## ordered Zn₀.₈Cd₀.₂S (space group I4̄m2)
r2SCAN meta-GGA results
E_form: -1.0 eV per atom

## TlK₄CuO₂S (space group P4/mmm)
DFT-LDA results
remark: without LO-TO splitting
top zone-centre optical mode: 633 cm⁻¹

## nitrogen (N) (space group P6₃/mmc), +3% uniaxial strain parallel to [112̄0]
DFT-LDA results
energy difference ΔE with respect to the unstrained lattice: 0.029 meV atom⁻¹
uniaxial stress (+ tensile, − compressive): 0.060 GPa

## CaTi₂Se₅ (space group C2)
DFT (PBEsol) results
V/N: 24 Å3/atom

## ZrRu2Sn (space group Fm-3m), +0.5% biaxial strain in the (001) plane
HISS results
V/N: 16 Å3/atom

## bcc platinum
RPA@r2SCAN results
remark: doubtful: it includes the strain energy of another functional's geometry
E − E_fcc: 73.44 meV atom⁻¹

## ordered Sr₀.₅Ca₀.₅O₂ (space group P2/c)
DFT (PBEsol) results
effective mass of electrons: 1.14 mₑ

## Ba₃NAs (space group P6₃/mmc)
DFT (PBEsol) results
hole effective mass mh* harmonically averaged over directions: 0.250 mₑ

## ordered Nb₃Mo₀.₅W₁.₅ (space group Amm2)
r2SCAN meta-GGA results
mass density: 11.76 g/cm³
mean nearest-neighbour distance: 2.779 angstrom
a: 4.580 angstrom
b-axis length: 4.573 angstrom
c lattice constant: 16.25 angstrom
Mo–neighbour distance averaged over the 8 closest atoms: 2.789 angstrom

## Nb3W4Mo (space group P4/mmm)
DFT (PBEsol) results
remark: without LO-TO splitting
top zone-centre optical mode: 277 cm⁻¹

## RbMg₃ZnPAs₂ (space group Pmm2)
PET-OMat-S+D3(BJ) (machine-learned potential) results
E_form: -0.6 eV per atom

## AgPt2Zn2Ga2 (space group R-3m)
HSE12s results
computed band gap Eg: 0.0 eV

## Al2In2PAsSb2 (space group Fmm2), -1% uniaxial strain along [100]
HSEsol results
wavenumber of the lowest-lying optical phonon at the Brillouin zone centre (negative if imaginary): 63.74 cm⁻¹

## Ba₂NiCu (space group R3m)
r2SCAN meta-GGA results
ρ(300 K): 48 μΩ·cm

## HfSn₂ (space group Cmcm), -1.5% (001) biaxial strain
r2SCAN meta-GGA results
V/N: 22 Å3/atom

## tantalum monosulfide (TaS) (space group P6₃/mmc)
DFT (PBEsol) results
density of electronic states g(E) within roughly 0.2 eV on either side of the Fermi level: 0.596 states/eV per atom
Fermi-surface average of vF: 6.191 10⁵ m/s